First-principles data

ordered Ba0.5Sr0.5MnO3 [P-6m2] by MACE-MPA-0 (machine-learned potential) (remark: not the ground state) => average volume per atom 13.8 Å^3/atom
CoNiO4 [R-3m], -4.5% uniaxial strain along [11-20], other dimensions held by PBE+D3(BJ) => D(E) averaged from about 0.2 eV below to about 0.2 eV above E_F 0.380 states/eV per atom, spin polarization ratio near the Fermi energy -78.06 %, maximum local spin moment 0.749 μ_B, energy relative to the unstrained structure 21.27 meV/atom, uniaxial stress (+ tensile, − compressive) -14.69 GPa
C2 Ge1 Pb3 [Cmc21] by TPSS (remark: doubtful: it includes the strain energy of another functional's geometry) => enthalpy of formation 1.17 eV per atom
ordered SnS0.5Se0.5 [Pmm2], biaxial ε_∥ = +1%, (001) plane by GGA-PBE => distance from tin to the furthest atom in its first coordination sphere 3.240 angstrom, ε_⊥ (normal to the (001) plane) -0.800 %
ordered PtGe0.25Si0.75 [Pm] by GGA-PBE => enthalpy of formation -0.60 eV per atom
Mg7 S1 Se6 [Imm2] by GGA-PBEsol => average volume per atom 25.6 Å^3/atom
4H-SiC by PET-MAD-S 1.6 (machine-learned potential) => Voigt–Reuss–Hill shear modulus 172.1 GPa, polycrystalline Young's modulus (Hill) 403.8 GPa, elastic constant C11 457.6 GPa, elastic constant C12 107.7 GPa, elastic constant C13 54.70 GPa, elastic constant C33 503.5 GPa [measured: Young's modulus 440 GPa (mixed 4H and 6H, ceramic, 1 wt% C added, 0.22 wt% O in powder, mainly 6H), C11 502 GPa (hexagonal (4H, 6H), single crystal, one value given for both 4H and 6H), C12 95 GPa (hexagonal (4H, 6H), single crystal, one value given for both 4H and 6H), C13 56 GPa (hexagonal (4H, 6H), single crystal, one value given for both 4H and 6H), C33 547 GPa (4H, single crystal, Brillouin scattering); SiC (α, P63mc): shear modulus 179 GPa]
Nb1 O2 [P42/mnm], keeping the TiO2 lattice by GGA-PBEsol => computed band gap 0.00 eV [measured: unstrained Nb1 O2 (I41/a): band gap 0.88 eV]